DFT results

| formula | symmetry | case | method | result |
|---|---|---|---|---|
| perovskite ZnGeO3 | Pnma, no. 62 | - | HSE | formation energy -1.5 eV per atom |
| ordered Cs1.75Na0.25HgGeTe4 | C2, no. 5 | - | HSEsol | calculated VBM–CBM gap 1.1 eV |
| ordered BeSn0.5Si0.5P2 | I-4, no. 82 | - | HSE | calculated VBM–CBM gap 1.6 eV |
| high-temperature clinoenstatite (MgSiO3) | C2/c | (110) surface | the study of adsorption in HSE06+D4 (starting from r2SCAN's structures) | HSE06-D4 adsorption energy of OH 1.72 eV |